DFT results

formula, space group, system, method, result, experiment
AgHg2InS4, I-42m, -, r2SCAN meta-GGA, shear modulus 15 GPa; Young's modulus 40 GPa, -
(100) TaNbTc2 surface, Fm-3m, -, r2SCAN meta-GGA, work function 3.19 eV, -
Fe3Ni13, P4/mmm, -, r2SCAN meta-GGA, bulk modulus 212 GPa, -
Heusler Pd2ZrIn, -, -, r2SCAN meta-GGA, volume 17.8 Å³/atom, -
Hg3In2S6, R3, -, r2SCAN meta-GGA, volume 26.4 Å³/atom, -
anhydrite II (CaSO4), -, -, r2SCAN meta-GGA, electronic permittivity by r2SCAN 2.59, "electronic permittivity 2.5 (anhydrite, polycrystal, optical frequencies)"
CdTi(BO3)2, R-3, -, HSE06 hybrid DFT, magnetic moment 0.00 μB/atom, -
Cu8In7GaSe8S8, C2, (021) surface, r2SCAN meta-GGA, surface energy 0.46 J/m2, -
Sr3Ga2O6, P1, (100) surface, r²SCAN+rVV10, surface energy 1.21 J/m2, -
MgCd2Se3, Imm2, -, r²SCAN+rVV10, density 4.88 g/cm³; energy above competing phases 9 meV/atom; cohesive energy 3.06 eV/atom, -
InGeSe3, P-31m, -, HSE06 hybrid DFT, theoretical band gap 1.23 eV, -
(111) Sc3VO6 surface, Ia-3, -, r²SCAN+rVV10, semilocal ionisation energy 4.43 eV; semilocal electron affinity 3.46 eV, -